DFT results

clean amorphous HfO2 surface, etch step *Hf + *OH + HBr(g) → *Hf-Br + H2O(g) (HBr turning OH into H2O; once the site has reacted with 1 HBr), surface area of 1.19 nm² per cell | ωB97M-V//r2SCAN+rVV10 (remark: not checked against measurements; a better way to the gas may need less; one patch of a glass that a learned potential made; the barrier may be largely the molecule's release from another site) | maximum energy climb along the path through desorption, from any state to a later one: 1.61 eV
vacuum-separated Hf0.5Zr0.5O2 (001) slab containing 6 cation planes and constructed from the non-centrosymmetric orthorhombic structure (space group Pca2_1), polar axis c, Hf and Zr in alternate planes, at +3% biaxial strain, bare, faces named by its polarization as cut | r2SCAN on r2SCAN+rVV10 geometries (remark: not checked against measurements; the film left that phase as it relaxed, and what it became depends on the search) | (E_slab − N·E_bulk)/(2A), with E_bulk at the same strain as the slab: 1.403 J m⁻² | ΔE vs. unstrained bulk m-phase (P21/c): 531.1 meV per cation | vacuum level step across the film (positive-polarization side minus negative-polarization side): 0.00 eV